DFT results

r2SCAN run on HfNb2B4 (Immm), (015) surface finished: surface energy per unit area = 3.23 J/m²
r2SCAN run on (101) tetragonal ScCu3 surface (I4/mmm) finished: surface energy per unit area = 1.58 J/m²
r2SCAN run on (001) monoclinic ScSnTe3 surface (P2_1/m) finished: surface energy per unit area = 0.04 J/m²
r2SCAN run on (110) triclinic Zn8Ge4Si4SbP15 surface (P1) (remark: may be polar) finished: surface energy per unit area = 0.97 J/m²
r2SCAN run on (001) orthorhombic KCuZrSe3 surface (Cmcm) finished: surface energy per unit area = 0.40 J/m²
r²SCAN+rVV10 run on (01-15) rhombohedral CdInAsS surface (R3m) (remark: may be polar) finished: surface energy per unit area = 0.84 J/m²
r2SCAN run on (110) tetragonal Nb5W4 surface (I4/mmm) finished: surface energy per unit area = 2.79 J/m²
r2SCAN run on (11-21) hexagonal YPt5 surface (P6/mmm) finished: surface energy per unit area = 1.62 J/m²
r2SCAN run on (10-11) hexagonal V3C surface (P6_322), a different cut finished: surface energy per unit area = 2.83 J/m²
r2SCAN run on Ag2MgGeSe4 (I-4), (101) surface (remark: may be polar) finished: surface energy per unit area = 0.39 J/m²
r2SCAN run on Nb3Si (I-4), (112) surface finished: surface energy per unit area = 2.42 J/m²
r²SCAN+rVV10 run on (11-1) monoclinic Hg5Se surface (C2/m) finished: surface energy per unit area = 0.49 J/m²
r2SCAN run on CuCdGaS3 (C2221), (201) surface finished: surface energy per unit area = 0.56 J/m²
r2SCAN run on Pr2Co15Al2 (R-3m), (01-12) surface finished: surface energy per unit area = 1.90 J/m²
r2SCAN run on (110) L12 Pt3In surface finished: surface energy per unit area = 1.58 J/m²
r2SCAN run on Ba17GaCr12S36 (P1), (01-1) surface (remark: may be polar) finished: surface energy per unit area = 0.65 J/m²
r²SCAN+rVV10 run on Hg4SiSe6 (Cc), (100) surface finished: surface energy per unit area = 0.34 J/m²
r2SCAN run on (20-1) monoclinic Mg16Ga8SbP7N32 surface (Cm) (remark: may be polar) finished: surface energy per unit area = 2.19 J/m²
r2SCAN run on (110) cubic La5Ru3Ga2 surface (I2_13) finished: surface energy per unit area = 1.05 J/m²
r2SCAN run on (101) tetragonal Zr5Hg3 surface (I4/mcm) finished: surface energy per unit area = 1.49 J/m²
r²SCAN+rVV10 run on (100) tetragonal Hg2SnSiAs4 surface (I-4) finished: surface energy per unit area = 0.72 J/m²
r²SCAN+rVV10 run on (111) monoclinic CsI4 surface (P2_1/c) finished: surface energy per unit area = 0.17 J/m²
r2SCAN run on Ti3MnCo4 (R-3m), (01-18) surface finished: surface energy per unit area = 2.47 J/m²
r²SCAN+rVV10 run on Hg3In2Se5S (R3), (01-15) surface finished: surface energy per unit area = 0.47 J/m²
r2SCAN run on (321) cubic Ca3Ni4Ge4 surface (I-43m), spin polarization neglected finished: surface energy per unit area = 1.24 J/m²
r2SCAN run on (013) orthorhombic Mg8PdPt2 surface (Immm) finished: surface energy per unit area = 1.02 J/m²
LDA run on (041) orthorhombic LaPd3Pt2 surface (Cmmm) finished: surface energy per unit area = 1.78 J/m²
r2SCAN run on Hf24CrSi15 (Imm2), (101) surface finished: surface energy per unit area = 2.28 J/m²
r2SCAN run on Pr3SnN (Pm-3m), (310) surface finished: surface energy per unit area = 1.05 J/m²
r2SCAN run on (101) tetragonal Be8AlSn7As16 surface (I-4) finished: surface energy per unit area = 0.85 J/m²
r2SCAN run on (310) cubic GeSi7 surface (P-43m) finished: surface energy per unit area = 1.51 J/m²
r2SCAN run on (11-23) hexagonal Laves phase HfAl2 surface finished: surface energy per unit area = 1.92 J/m²